We ran HSE06 on a pair made of a La atom occupying a Hf lattice site and interstitial H in monoclinic HfO2 (spin-polarized, total moment 0 μB at charge state 0 and 1 μB at charge state -1) (remark: one charge is never the lowest (negative U); the host also self-traps holes; such energies were too low in their lab check) and found that its vertical optical emission energy, defect to valence band, charge -1 before capture is 4.61 eV.